Compound & Symmetry & Functional & Volume [Å³ per atom] \\
\hline
AuInSe2 & P3m1, trigonal & LDA & 26.7 \\
Ba2PdWO6 & Fm-3m, cubic & r²SCAN & 14.1 \\
HfSnO4 & P-4m2, tetragonal & PBE & 11.8 \\
Ag6AsPO8 & P23, cubic & SevenNet-l3i5 (machine-learned potential) & 14.8 \\